Calculated properties

r2SCAN+D3(BJ) gives V₃Zn₆Al₂Ga [C2/m] an average DOS within approximately ±0.4 eV of the Fermi level of 0.324 states/eV per atom.